Formula & Symmetry & System & Method & Maximum local spin moment [μ_B] \\
\hline
Ga5AlAs6 & R3 & neutral As-on-Al antisite, 48-atom cell & PBE+D3(BJ) & 0.000 \\
KMnS2 & C2/c & (001) surface, 9.7 Å film & RPBE+U & 4.073 \\